Computed values

Calculations on the fourth transition state in the aqueous cleavage of the Mo-O bond of MoO2(OH)-OMoO2OH (a cluster model of MoO3) by H2O2 (keeping its O-O bond) (3 further explicit waters, etchant at 1 mol/L, a path on which the metal first binds the new group; at this point: Mo-O breaks) with ωB97M-V/SMD//B3LYP-D4 yield an IAO net charge q(Mo) of the central atom of 1.92 e and a net atomic charge of the leaving O from IAO population analysis of -0.78 e.